DFT results

benzaldehyde adsorbed on bare α-MoO3(010) (coverage 0.77 per nm², intact) was studied in rev-vdW-DF2//r²SCAN+rVV10, where its adsorption energy (negative if bound) equals -0.38 eV.

SiH2(NMe2)2 adsorbed on fluorinated monoclinic HfO2(-111), with 18.3 F per nm² (coverage 0.76 × 10¹⁴ cm⁻², molecular state) was studied in RPBE-D3//r²SCAN+rVV10 (remark: not checked against measurements; the surface is metastable, as it has a lower form; a bond of the surface opens), where its adsorption energy (negative if bound) equals -1.40 eV.

B2H6 adsorbed on fluorinated β-Ga2O3(010) with 2.9 terminal and 8.7 bridging F per nm² (coverage 0.73 × 10¹⁴ cm⁻², molecular state) was studied in r²SCAN+rVV10 (remark: not checked against measurements; the surface is metastable, as it has a lower form), where its adsorption energy (negative if bound) equals -0.67 eV.

Br/Si(100)-(2×1) (atomic adsorption, each dimer precovered with one OH and one H, all OH on one side of the row) (surface coverage 0.85 /nm²) was studied in r²SCAN+rVV10 (remark: not checked against measurements; a self-trapped state could be lower; the gap nearly closes, so it's sensitive to the cell and method), where its adsorption energy (negative if bound) equals -1.53 eV and its adsorption energy (against half a free Br2 molecule) equals -0.36 eV.

Within RPA@PBEsol//r²SCAN+rVV10, SiMe3(NMe2) adsorbed on α-cristobalite SiO2(101) with 2.4 OSiMe3 and 2.4 OH per nm² (coverage 0.61 × 10¹⁴ cm⁻², molecular state) (remark: not checked against measurements; one of several forms of this termination) is found to have an adsorption energy (negative if bound) of -0.25 eV.

Within r²SCAN+rVV10//rev-vdW-DF2, MoCl5(ads) on CH3-precovered Mo(110) with a CH3 areal density of 7.1 × 10^14 cm⁻² (1.12 nm² surface supercell) (remark: the same calculation in rev-vdW-DF2 missed its lab check on clean surfaces; the layer rearranges into a higher form than its reference, and a lower one may exist) is found to have an adsorption energy (negative if bound) of -2.44 eV.

CH3CH(CH3)CH2CH(CH3)CH3 adsorbed on the Ru (0001) facet was studied in RPBE//rev-vdW-DF2 (remark: the same calculation in rev-vdW-DF2 missed its lab check), where its adsorption energy (negative if bound) equals 0.56 eV and its formation energy (against CH4(g) and H2(g)) equals 5.37 eV.

an enolic acetylacetone molecule adsorbed on a clean GaN(10-10) slab (coverage 1.01 × 10¹⁴ cm⁻², molecular state) was studied in ωB97M-V//r²SCAN+rVV10 (remark: not checked against measurements; at best metastable, as a reacted form is lower in r2SCAN+rVV10), where its adsorption energy (negative if bound) equals -2.76 eV.

ZrI4 adsorbed on the clean Cu(111) surface (coverage 1.14 × 10¹⁴ cm⁻², molecular state) was studied in vdW-DF2 (remark: the same calculation in r2SCAN+rVV10 missed its lab check), where its adsorption energy (negative if bound) equals -0.85 eV.

pyrrole adsorbed on diamond(100)-(2×1), with one H on each dimer atom (coverage 0.99 per nm², intact) was studied in ωB97M-V//r²SCAN+rVV10 (remark: not checked against measurements), where its adsorption energy (negative if bound) equals -0.44 eV.

Within vdW-DF2, Hf(NMe2)4 adsorbed on bare RuO2(110) (coverage 0.85 × 10¹⁴ cm⁻², molecular state) (remark: the same calculation in r2SCAN+rVV10 missed its lab check; partly dissociated, with a bond stretched by over 18%; at best metastable, as a reacted form is lower in r2SCAN+rVV10) is found to have an adsorption energy (negative if bound) of -3.40 eV.

SiHMe3 adsorbed on amorphous InGaZnO4 with 6.9 OH per nm² (coverage 0.86 × 10¹⁴ cm⁻², molecular state) was studied in ωB97M-V//r²SCAN+rVV10 (remark: not checked against measurements; one small patch, and a learned potential made the glass; the surface is metastable, as it has a lower form), where its adsorption energy (negative if bound) equals -0.61 eV.

Within HSE06-D3//r²SCAN+rVV10, HCl(ads) on β-Si3N4(10-10), surface termination 4.5 NH2/nm² + 4.5 NH/nm² (coverage 0.76 × 10¹⁴ cm⁻², molecular state) (remark: not checked against measurements; at best metastable, as a reacted form is lower in r2SCAN+rVV10) is found to have an adsorption energy (negative if bound) of -0.25 eV.

Within r²SCAN+rVV10//rev-vdW-DF2, TiF4 on the Si-terminated C49-TiSi2(021) surface (a < c < b) (remark: the same calculation in rev-vdW-DF2 missed its lab check) is found to have an adsorption energy (negative if bound) of -0.36 eV and a formation energy (against Ti(s), HF(g) and H2(g)) of -6.31 eV.

Within ωB97M-V//r²SCAN+rVV10, Hf(NEtMe)4 adsorbed on fluorinated α-Al2O3(0001), with 15.3 bridging F per nm² (coverage 0.73 per nm², intact) (remark: not checked against measurements) is found to have an adsorption energy (negative if bound) of -0.80 eV.

Si(OEt)4 adsorbed on Ge(100)-(2×1), with one Cl on each dimer atom (coverage 0.78 × 10¹⁴ cm⁻², molecular state) was studied in RPBE-D3//r²SCAN+rVV10 (remark: not checked against measurements), where its adsorption energy (negative if bound) equals -0.52 eV.